PBEsol predicts that BaAl2GaSi (I4mm, No. 107) has an elastic stiffness constant C33 of 76.86 GPa, an elastic stiffness constant C44 of 51.47 GPa, a highest phonon frequency at q = 0 for the cell used in the calculation of 309.5 cm^-1, a VRH Poisson's ratio of 0.269, a polycrystalline longitudinal sound velocity of 4.818 km s⁻¹ and an aggregate shear-wave velocity V_S of 2.709 km s⁻¹.
PBEsol gives NbTa2W3 (P4/mmm, No. 123) an elastic stiffness constant C33 of 393.2 GPa, an elastic stiffness constant C44 of 73.24 GPa, a directionally averaged bare plasma frequency of 7.955 eV, an in-plane Drude plasma frequency of 8.152 eV, an unscreened plasma frequency along c of 7.545 eV and a bulk resistivity × MFP, directional mean of 6.787 10⁻¹⁶ Ω m².
PBEsol predicts that TiCu3Ga4 (P4/mmm, No. 123) has an elastic stiffness constant C33 of 146.3 GPa, an elastic stiffness constant C44 of 34.81 GPa, a VRH Poisson's ratio of 0.364, a polycrystalline longitudinal sound velocity of 4.717 km s⁻¹, an aggregate shear-wave velocity V_S of 2.179 km s⁻¹ and a Θ_D (elastic) of 305.3 K.
PBEsol gives Ir4Ga3Si (P4/mmm, No. 123) an elastic stiffness constant C33 of 316.1 GPa, an elastic stiffness constant C44 of 14.77 GPa and a VRH Poisson's ratio of 0.408.
HSE06 gives ScNb2B6 (P6/mmm, No. 191) an elastic stiffness constant C33 of 466.6 GPa, an elastic stiffness constant C44 of 265.6 GPa, a VRH Poisson's ratio of 0.155, a polycrystalline longitudinal sound velocity of 10.12 km s⁻¹, an aggregate shear-wave velocity V_S of 6.469 km s⁻¹ and a Θ_D (elastic) of 1009 K.
HSE06 predicts that K3Sc2AlSb3H3 (R3) has an elastic stiffness constant C33 of 20.81 GPa, an elastic stiffness constant C44 of 9.77 GPa, a VRH Poisson's ratio of 0.318, a polycrystalline longitudinal sound velocity of 3.402 km s⁻¹, an aggregate shear-wave velocity V_S of 1.759 km s⁻¹ and a Θ_D (elastic) of 191.9 K.
PBEsol predicts that BaY2S3 (P-3m1, No. 164) has an elastic stiffness constant C33 of 127.2 GPa, an elastic stiffness constant C44 of 67.40 GPa, a directionally averaged bare plasma frequency of 4.559 eV, an in-plane Drude plasma frequency of 4.856 eV, an unscreened plasma frequency along c of 3.899 eV and a bulk resistivity × MFP, directional mean of 17.73 10⁻¹⁶ Ω m².
PBEsol predicts that Ti3Mo3AgCu (R3, No. 146) has an elastic stiffness constant C33 of 256.1 GPa, an elastic stiffness constant C44 of 85.97 GPa, a VRH Poisson's ratio of 0.332, a polycrystalline longitudinal sound velocity of 5.777 km s⁻¹, an aggregate shear-wave velocity V_S of 2.899 km s⁻¹ and a Θ_D (elastic) of 391.3 K.
HSE06 gives ZrFeNiSi2 (I-4m2, No. 119) an elastic stiffness constant C33 of 356.4 GPa, an elastic stiffness constant C44 of 129.4 GPa, a VRH Poisson's ratio of 0.237, a polycrystalline longitudinal sound velocity of 7.476 km s⁻¹, an aggregate shear-wave velocity V_S of 4.389 km s⁻¹ and a Θ_D (elastic) of 610.7 K.
PBEsol predicts that SrNiZnAl2 (I4mm, No. 107) has an elastic stiffness constant C33 of 102.3 GPa, an elastic stiffness constant C44 of 45.05 GPa, a VRH Poisson's ratio of 0.297, a polycrystalline longitudinal sound velocity of 4.935 km s⁻¹, an aggregate shear-wave velocity V_S of 2.650 km s⁻¹ and a Θ_D (elastic) of 331.2 K.
PBEsol gives CsSrTlCl6 (P312) an elastic stiffness constant C33 of 11.19 GPa, an elastic stiffness constant C44 of 5.40 GPa, a VRH Poisson's ratio of 0.350, a polycrystalline longitudinal sound velocity of 2.339 km s⁻¹, an aggregate shear-wave velocity V_S of 1.125 km s⁻¹ and a Θ_D (elastic) of 113.0 K.
PBEsol predicts that SrSc2HfO6 (R-3) has an elastic stiffness constant C33 of 133.1 GPa, an elastic stiffness constant C44 of 31.37 GPa, a VRH Poisson's ratio of 0.268, a polycrystalline longitudinal sound velocity of 5.966 km s⁻¹, an aggregate shear-wave velocity V_S of 3.361 km s⁻¹ and a Θ_D (elastic) of 452.8 K.
PBEsol predicts that Rb2SeCl4Br2 (I4/mmm, No. 139) has an elastic stiffness constant C33 of 20.19 GPa, an elastic stiffness constant C44 of 9.30 GPa, a VRH Poisson's ratio of 0.267, a polycrystalline longitudinal sound velocity of 2.600 km s⁻¹, an aggregate shear-wave velocity V_S of 1.466 km s⁻¹ and a Θ_D (elastic) of 157.9 K.
PBEsol gives CsLuCdBr6 (P312, No. 149) an elastic stiffness constant C33 of 12.98 GPa, an elastic stiffness constant C44 of 4.97 GPa, a VRH Poisson's ratio of 0.340, a polycrystalline longitudinal sound velocity of 2.126 km s⁻¹, an aggregate shear-wave velocity V_S of 1.047 km s⁻¹ and a Θ_D (elastic) of 103.2 K.
PBEsol gives YMoB4 (P6/mmm, No. 191) an elastic stiffness constant C33 of 421.0 GPa, an elastic stiffness constant C44 of 221.4 GPa, a directionally averaged bare plasma frequency of 5.641 eV, an in-plane Drude plasma frequency of 6.120 eV, an unscreened plasma frequency along c of 4.532 eV and a bulk resistivity × MFP, directional mean of 10.37 10⁻¹⁶ Ω m².
HSE06 predicts that Ta8NiSi3 (P422, No. 89) has an elastic stiffness constant C33 of 408.5 GPa, an elastic stiffness constant C44 of 156.5 GPa, a VRH Poisson's ratio of 0.247, a polycrystalline longitudinal sound velocity of 5.514 km s⁻¹, an aggregate shear-wave velocity V_S of 3.197 km s⁻¹ and a Θ_D (elastic) of 420.3 K.
PBEsol predicts that HfZrMoN2 (R3m) has an elastic stiffness constant C33 of 409.1 GPa, an elastic stiffness constant C44 of 87.51 GPa, a directionally averaged bare plasma frequency of 4.635 eV, an in-plane Drude plasma frequency of 4.362 eV, an unscreened plasma frequency along c of 5.137 eV and a bulk resistivity × MFP, directional mean of 11.65 10⁻¹⁶ Ω m².
PBEsol predicts that LaPtGaN (P4/nmm) has an elastic stiffness constant C33 of 248.6 GPa, an elastic stiffness constant C44 of 65.36 GPa, a VRH Poisson's ratio of 0.326, a polycrystalline longitudinal sound velocity of 4.585 km s⁻¹, an aggregate shear-wave velocity V_S of 2.328 km s⁻¹ and a Θ_D (elastic) of 300.7 K.
PBEsol gives Ta2WMoP4 (P-6m2) an elastic stiffness constant C33 of 470.0 GPa, an elastic stiffness constant C44 of 206.6 GPa, a VRH Poisson's ratio of 0.250, a polycrystalline longitudinal sound velocity of 6.209 km s⁻¹, an aggregate shear-wave velocity V_S of 3.586 km s⁻¹ and a Θ_D (elastic) of 482.7 K.
PBE0 predicts that Sc3In2Al2N7 (R-3m, No. 166) has an elastic stiffness constant C33 of 485.6 GPa, an elastic stiffness constant C44 of 137.2 GPa, a VRH Poisson's ratio of 0.232, a polycrystalline longitudinal sound velocity of 8.563 km s⁻¹, an aggregate shear-wave velocity V_S of 5.057 km s⁻¹ and a Θ_D (elastic) of 755.8 K.
rev-vdW-DF2 predicts that KH4WNS4 (I-4, No. 82) has an elastic stiffness constant C33 of 28.46 GPa, an elastic stiffness constant C44 of 2.37 GPa and a VRH Poisson's ratio of 0.353.
PBEsol gives Ru2IrSi3 (P4/mmm) an elastic stiffness constant C33 of 405.6 GPa, an elastic stiffness constant C44 of 107.0 GPa and a VRH Poisson's ratio of 0.393.
PBEsol gives In4AsBi3 (R3m) an elastic stiffness constant C33 of 68.00 GPa, an elastic stiffness constant C44 of 14.05 GPa, a VRH Poisson's ratio of 0.325, a polycrystalline longitudinal sound velocity of 2.959 km s⁻¹, an aggregate shear-wave velocity V_S of 1.508 km s⁻¹ and a Θ_D (elastic) of 153.2 K.
PBEsol gives Si3Ge2Sn (P3m1, No. 156) an elastic stiffness constant C33 of 155.2 GPa, an elastic stiffness constant C44 of 40.63 GPa, a VRH Poisson's ratio of 0.253, a theoretical Vickers hardness (H_v, empirical model) of 6.378 GPa, a polycrystalline longitudinal sound velocity of 5.524 km s⁻¹ and an aggregate shear-wave velocity V_S of 3.175 km s⁻¹.
HSE06 gives YRu2GeAs (I4mm) an elastic stiffness constant C33 of 251.7 GPa, an elastic stiffness constant C44 of 74.03 GPa, a VRH Poisson's ratio of 0.267, a polycrystalline longitudinal sound velocity of 5.686 km s⁻¹, an aggregate shear-wave velocity V_S of 3.206 km s⁻¹ and a Θ_D (elastic) of 410.5 K.
PBEsol gives Hf2N2O (I4/mmm) an elastic stiffness constant C33 of 282.1 GPa, an elastic stiffness constant C44 of 21.22 GPa, a VRH Poisson's ratio of 0.382, a polycrystalline longitudinal sound velocity of 5.404 km s⁻¹, an aggregate shear-wave velocity V_S of 2.363 km s⁻¹ and a Θ_D (elastic) of 308.9 K.
PBEsol predicts that CdNbNi2 (P4/mmm, No. 123) has an elastic stiffness constant C33 of 202.3 GPa, an elastic stiffness constant C44 of 94.63 GPa, a VRH Poisson's ratio of 0.345, a polycrystalline longitudinal sound velocity of 5.006 km s⁻¹, an aggregate shear-wave velocity V_S of 2.437 km s⁻¹ and a Θ_D (elastic) of 337.0 K.
PBEsol gives ordered Mg0.5Zn0.5Se (R-3m, No. 166) an elastic stiffness constant C33 of 132.2 GPa, an elastic stiffness constant C44 of 33.44 GPa, a VRH Poisson's ratio of 0.291, a polycrystalline longitudinal sound velocity of 4.737 km s⁻¹, an aggregate shear-wave velocity V_S of 2.571 km s⁻¹ and a Θ_D (elastic) of 318.4 K.
PBEsol gives TiMoNi2Zn2 (P-3m1, No. 164) an elastic stiffness constant C33 of 366.4 GPa, an elastic stiffness constant C44 of 59.26 GPa, a directionally averaged bare plasma frequency of 3.342 eV, an in-plane Drude plasma frequency of 2.934 eV, an unscreened plasma frequency along c of 4.037 eV and a bulk resistivity × MFP, directional mean of 16.57 10⁻¹⁶ Ω m².
PBEsol gives Nb4ZnAlN2 (P-6m2) an elastic stiffness constant C33 of 284.6 GPa, an elastic stiffness constant C44 of 125.4 GPa, a VRH Poisson's ratio of 0.268, a polycrystalline longitudinal sound velocity of 6.500 km s⁻¹, an aggregate shear-wave velocity V_S of 3.660 km s⁻¹ and a Θ_D (elastic) of 503.9 K.
PBEsol gives BaLaZn2Ge2 (P-3m1, No. 164) an elastic stiffness constant C33 of 89.43 GPa, an elastic stiffness constant C44 of 36.22 GPa, a directionally averaged bare plasma frequency of 2.623 eV, an in-plane Drude plasma frequency of 3.044 eV, an unscreened plasma frequency along c of 1.448 eV and a bulk resistivity × MFP, directional mean of 23.76 10⁻¹⁶ Ω m².
HSE06 predicts that Mo2BP (P63/mmc, No. 194) has an elastic stiffness constant C33 of 419.2 GPa, an elastic stiffness constant C44 of 222.6 GPa, a VRH Poisson's ratio of 0.270, a polycrystalline longitudinal sound velocity of 7.686 km s⁻¹, an aggregate shear-wave velocity V_S of 4.313 km s⁻¹ and a Θ_D (elastic) of 614.5 K.